Simulation summary

Task: estimate the PET-OMat-S+D3(BJ) (machine-learned potential) result for Ag4LiNaCl6 [Cmmm, no. 65].
Answer: K_0 43 GPa

Q: What does MACE-MPA-0 (machine-learned potential) give for Co4Fe8Si3Ge [P-43m, no. 215]?
A: The K_0 is 217 GPa.

Task: estimate the PBEsol result for Bi2Ti [I4/mcm, no. 140].
Answer: K_0 82 GPa

Task: estimate the PET-OMat-S (machine-learned potential) result for Zn3Cd3S4Se2 [P1].
Answer: K_0 55 GPa

Task: estimate the PBEsol result for Ni7Ir3 [C2/m, no. 12].
Answer: K_0 279 GPa

Task: estimate the HSE06 result for TaCa6O8 [Fm-3m, no. 225].
Answer: K_0 108 GPa

Q: What does HSE06 give for Al3Pt2Ba2 [C2/m, no. 12]?
A: The K_0 is 66 GPa.

Task: estimate the r2SCAN result for Zn2HgMgSeS3 [Cm, no. 8].
Answer: K_0 64 GPa

Task: estimate the PET-OMat-S (machine-learned potential) result for AlInCu2Te4 [I-4, no. 82].
Answer: K_0 46 GPa

Q: What does PBEsol give for MoTa2O6 [P42/mnm, no. 136]?
A: The K_0 is 257 GPa.

Q: What does PET-OMAD-S (machine-learned potential) give for Ag2GeSTe2 [Cmc21]?
A: The K_0 is 46 GPa.

Q: What does PBEsol give for Pd6Ca2Sb3 [P-62m, no. 189]?
A: The K_0 is 90 GPa.